Calculated properties

Compound, Symmetry, Method, Electron effective mass m* [m0]
Al2HgSe2Te2, P1, HSE, 0.18
Nb2O11W2, R-3m, EV93, 0.73